Calculated properties

harmonic transition-state theory on optB88-vdW//rev-vdW-DF2 gives the reaction H2O* → OH* + H* on Ir(211) precovered with 1.6 acac per nm² (1.82 nm² cell, acac: acetylacetonate) (remark: the same calculation in rev-vdW-DF2 missed its lab check on clean surfaces' barriers; the layer has a lower arrangement that the search missed; counts from the reactant's rearranged layer; the top may be too high, as its layer is in a higher form than the reactant's; the search may have missed a lower arrangement of the layer) a log10 of the reverse rate coefficient in s⁻¹ per surface site at 300 °C, for unit coverages of the reacting species of 2.3.
rev-vdW-DF2 gives the band of the wag of NH2 bonded to Al (the lower in wavenumber of 2 such; 2 modes per cell) at the reacting site before the step N-H* + N-Hf(NH2)3* → (N)2Hf(NH2)2* + NH3 (earlier: HfCl4 binds at N-H and loses Cl as HCl, then NH3 replaces the grafted group's Cl with NH2, releasing HCl (three times)) on (10-10) surface of AlN with one NH₂ group bonded to each outermost aluminum and one hydrogen atom to each outermost nitrogen (lateral cell size 0.9 nm²) (remark: not checked against measurements) an integrated IR absorption intensity per cell, polarised along the surface normal of 3.7 km/mol.
hybrid DFT (HSE06) predicts that a vacancy of Al next to interstitial H in θ-Al2O3 (C2/m) (charge -1, spin 1/2, on the Al site with 4 O at a mean 1.77 Å, about Cs symmetry, nucleus: Al with 6 O at 1.85 to 2.04 Å, 1.89 Å from the atom with the most spin, mean of 2 alike) has a ²⁷Al C_Q of 3.43 MHz, an asymmetry of the EFG tensor of 0.21, a local spin population from Voronoi analysis of -0.005 electrons, a s-orbital spin population in the atom's PAW sphere of -0.003 electrons, a p-projected spin magnetization within the atom's PAW sphere of -0.005 electrons and a N_d↑ − N_d↓ in the atom's PAW sphere of -0.001 electrons.
one-shot HSE06 on r2SCAN+rVV10 orbitals and geometries predicts that a freestanding Hf₀.₅Zr₀.₅O₂ membrane with (101) faces and 3 cation layers, derived from the tetragonal P42/nmc polymorph (hkl for a, b, c = 3.6, 3.6, 5.2 Å, Hf and Zr on alternating planes, lateral lattice relaxed, per-area values on the as-cut area, no adsorbates) (remark: not checked against measurements; the k-mesh can miss a band edge) has an ionisation energy on the higher-vacuum-level side of 8.20 eV, a depth of the valence band maximum below the lower of the two surface vacuum levels of 8.17 eV, an EA (higher-vacuum-level surface) of 2.48 eV and a lower-vacuum-level-side electron affinity of 2.45 eV.
transition-state theory on RPBE//r2SCAN+rVV10 predicts that the reaction O-Sb(NMe2)2* + H → O-Sb(NMe2)(NMeCH2)* + H2 (hydrogen abstraction by a radical; following O-H* + Sb(NMe2)3 → O-Sb(NMe2)2* + HNMe2; the grafted Sb is bonded to one O of the surface) on hydroxylated α-cristobalite SiO₂(101) with 4.9 single silanols per nm² (1.63 nm² slab cell) (remark: not checked against measurements) has a common logarithm of the barrier-crossing frequency per free site, in s⁻¹, from the gas at 1 Torr and 100 °C of 5.7, a common logarithm of the barrier-crossing frequency per free site, in s⁻¹, from the gas at 1 Torr and 200 °C of 5.5, a common logarithm of the barrier-crossing frequency per free site, in s⁻¹, from the gas at 1 Torr and 300 °C of 5.5 and a common logarithm of the barrier-crossing frequency per free site, in s⁻¹, from the gas at 1 Torr and 400 °C of 5.4.
r2SCAN ΔSCF on r2SCAN+rVV10 geometries predicts that a surface Co atom (bonded to 7 Si, and to Sn of the adsorbate; 0.5 Å below the adsorbate-free surface's top heavy atom) beside reacted SnCl4 (split into Cl2Sn (on Co and Si) and 2 × Cl (on Co and Si)) on Si-terminated bare CoSi₂(111) surface (outermost trilayer Si-Co-Si) (adsorbate coverage of 0.91 per nm²) (remark: its lab check passed, but had no case like this; its calibration, in a metal, may not carry over; other products may be lower) has a binding energy of the Co 2p3/2 photoemission line (zero at the Fermi level, calibrated using one measured line) of 778.80 eV.
r2SCAN+rVV10 gives a gain peak (mostly the umbrella of CH3 bonded to Si) in the infrared difference spectrum (after less before, reacting groups only, field normal to the surface, 20 cm-1 line width) of the step SiMe3(NMe2) → SiMe3* + NMe2* on adsorbate-free MgO(100) (lateral cell size 1.4 nm²) (remark: not checked against measurements; the product may have lower forms) an integrated absorption intensity A gained per cell, as for one IR line of equal height of 15 km/mol.
r2SCAN on r2SCAN+rVV10 geometries predicts that a surface Si atom (bonded to 4 Ni and Si, and to N of the adsorbate; 0.1 Å above the adsorbate-free surface's top heavy atom) beside intact adsorbed SiH2(NHtBu)2 on bare NiSi(010), in the setting Pnma, whose b is the shortest axis (coverage 0.44 per nm²) (remark: the thin slab distorts; the surface is metastable, as it has a lower form) has a ground-state QTAIM charge of Si of 0.73 e and a Bader charge on Si in the core-hole state, including the charge of the hole of -0.01 e.